Simulation summary

We ran r²SCAN on Se-site Cl (site 4 of 5) in Pt$_3$TeSe$_5$ (No. 156) (5% Cl) and found that its density of states within about 0.4 eV of the Fermi level is 0.289 states/eV per atom. We ran r²SCAN on N-site O (site 4 of 4) in W$_3$Ta$_3$N$_4$ (No. 99) (12.5% O) and found that its density of states within about 0.4 eV of the Fermi level is 0.286 states/eV per atom. When neutral interstitial C in Ta$_2$ZrC$_3$ (No. 47) (24-atom cell) is calculated with LDA, the density of states within about 0.4 eV of the Fermi level is 0.281 states/eV per atom. We ran PBE on B2 cobalt aluminide (No. 221) (remark: doubtful) and found that its density of states within about 0.4 eV of the Fermi level is 0.436 states/eV per atom. When Sb-site Bi in NiHf$_6$Sb$_2$ (No. 189) (25% Bi) is calculated with PBEsol, the density of states within about 0.4 eV of the Fermi level is 0.627 states/eV per atom. We ran LDA on Si substituting for Al in AgAl (P-6m2) (under -0.8% of biaxial strain in the (0001) plane, 12.5% Si) and found that its density of states within about 0.4 eV of the Fermi level is 0.269 states/eV per atom. We ran LDA on Si-site Ge (next to 2 Co, 2 Ni and 6 Si) in Ni$_3$CoSi$_8$ (No. 65) (12.5% Ge) and found that its density of states within about 0.4 eV of the Fermi level is 0.210 states/eV per atom. We ran LDA on AgAu$_4$Y (No. 216) and found that its density of states within about 0.4 eV of the Fermi level is 0.478 states/eV per atom.